{"compound": "MoTiS2Te2", "space_group": "No. 156", "system": "+4.5% shear strain between [11-20] and [0001]", "method": "rVV10", "density of states within about 0.2 eV of the Fermi level [states/eV per atom]": 0.386, "energy relative to the unstrained cell [meV/atom]": 1.013, "shear stress [GPa]": 0.258}
{"compound": "CuTaTi", "space_group": "No. 129", "system": "on the lattice of TiWCu", "method": "PBEsol", "density of states within about 0.2 eV of the Fermi level [states/eV per atom]": 0.862, "Drude plasma energy (mean over directions) [eV]": 5.519, "Drude plasma energy (in the basal plane) [eV]": 6.264, "Drude plasma energy (along c) [eV]": 3.594, "resistivity times mean free path, ρλ (mean over directions) [10⁻¹⁶ Ω m²]": 7.276, "resistivity times mean free path, ρλ (in the basal plane) [10⁻¹⁶ Ω m²]": 5.608}
{"compound": "GaSb3Se4Te2", "space_group": "R3m", "method": "rVV10", "density of states within about 0.2 eV of the Fermi level [states/eV per atom]": 0.116}
{"compound": "Hf2TaSe3Te3", "space_group": "P3m1", "system": "-1.5% biaxial strain in the (0001) plane", "method": "HSE06+D3(BJ)", "density of states within about 0.2 eV of the Fermi level [states/eV per atom]": 0.345, "energy relative to the unstrained cell [meV/atom]": 4.665, "mean in-plane stress, positive in tension [GPa]": -2.119}